Calculated properties

Formula  Symmetry  experiment  Functional  Bulk modulus [GPa]
cubic antiperovskite PbSr3O  -  -  rSCAN  46
S  Cmmm  S (Fddd): bulk modulus 7.8 GPa (298 K)  r2SCAN meta-GGA  92
Hg5STe4  R3m  -  Stillinger-Weber (force field)  46
beta-tin germanium  -  Ge (Fd-3m): bulk modulus 77.2 GPa (isothermal)  PET-OMAD-S (machine-learned potential)  77
NiAg  P-6m2  -  EAM (force field)  126
2H-CuScO2  P63/mmc  -  DFT-LDA  162
rock salt vanadium(IV) carbide  -  -  rVV10  295
YLi2  Fd-3m, no. 227  -  DFT-LDA  28
AlScN2  P4/mmm, no. 123  -  DFT-LDA  241
Co3Ti3GeSi2  P-62m, no. 189  -  MACE-MPA-0 (machine-learned potential)  182
alpha-elemental tantalum  -  bulk modulus 205.7 GPa (isothermal, piston-cylinder compression)  DFT (PBE)  195
AlSc6N7  R-3m, no. 166  -  PET-OMAD-S (machine-learned potential)  199